First-principles data

* tetragonal RuV5Ge2 (P-4m2, tetragonal), Pd on the Ru site (Pd_Ru), substitution level 1/4: GGA-PBEsol substitution energy 0.89 eV
* orthorhombic ordered Ga0.75Al0.25P0.25As0.75 (Pmm2, orthorhombic), Hg on the Al site (HgAl), substitution level 1/4: PET-MAD-S 1.6 (machine-learned potential) substitution energy 1.81 eV
* tetragonal Rh4YSi2 (P42/mnm, tetragonal), Al on the Si site (AlSi), substitution level 1/8: r²SCAN+SOC (remark: doubtful: it includes the strain energy of another functional's geometry) substitution energy 0.67 eV
* Rb2TeO4 (I4/mmm), F substituting for O (next to 2 Te), 1 in 20: MS-B86bl (remark: doubtful: it includes the strain energy of another functional's geometry) substitution energy -1.30 eV
* tetragonal Co2MgP2 (I4/mmm, tetragonal), Fe on the Co site (FeCo), substitution level 1/10: DFT-LDA (remark: doubtful: it includes the strain energy of another functional's geometry) substitution energy -0.05 eV
* Hf3GaN2 (P63/mmc), P substituting for N, 1 in 16: r²SCAN+SOC (remark: doubtful: it includes the strain energy of another functional's geometry) substitution energy 2.97 eV
* trigonal Co8WTa3 (P3m1, trigonal), Hf on the Ta site (HfTa) (next to 12 Co, 1 Ta and 3 W), substitution level 1/9: GGA-PBEsol substitution energy -0.15 eV
* tetragonal RuTaBa2O6 (P4/mmm, tetragonal), P on the O site (PO) (next to 2 Ta), substitution level 1/24: HSE substitution energy 8.33 eV
* hexagonal NbN (P-62m, hexagonal), Ti on the Nb site (TiNb) (3-fold site), substitution level 1/18: GGA-PBEsol substitution energy -0.90 eV
* Si4CGe3 (I-42m), N substituting for C, 1 in 8: DFT-LDA (remark: doubtful: it includes the strain energy of another functional's geometry) substitution energy -1.05 eV
* L12 TaIr3 (Pm-3m), Mn substituting for Ta, 1 in 8: GGA-PBEsol (remark: doubtful) substitution energy 2.51 eV
* rutile RuO2, Ge on the Ru site (GeRu), substitution level 1/8: HSE substitution energy -1.55 eV